According to DFT (PBEsol), GeSb2SnTe5(010) (space group Cm) (d_slab = 12.2 Å) has an ionization energy of 4.5 eV.